PET-OMat-S (machine-learned potential) gives Sr2AgGa [No. 123] a bulk modulus B of 29 GPa.